InGaBr6 (C2)
functional: r2SCAN+D3(BJ)
lowest ω_opt(Γ) (< 0 if imaginary): 59.12 cm^-1

Hf2SnSe6 (P-3m1)
functional: N12-SX
theoretical E_gap: 1.2 eV

In3AlNSb3 (Amm2)
functional: PET-OMAD-S (machine-learned potential)
volume: 28 A^3/atom

GeO2 (Ima2), +1% uniaxial strain along [100]
functional: PET-OMat-S (machine-learned potential)
energy relative to the unstrained structure: 0.266 meV per atom
uniaxial stress σ (positive in tension): 0.443 GPa

Ba2CaZn3O3S3 (R3), -1.5% biaxial strain in the (0001) plane
functional: r2SCAN+D3(BJ)
⟨ε∞⟩: 4.609
direction-averaged n(0): 2.147
signed birefringence (nε − nω): -0.192

Ca2IrPtN2 (Pmmm)
functional: revTPSS
E_f: -0.6 eV/atom

TiGeO4 (Pmc21)
functional: GW (G0W0@r2SCAN)
theoretical Eg (direct): 5.485 eV

Ca2TlIO6 (R3)
functional: DFT (PBEsol)
Debye temperature (elastic): 314.4 K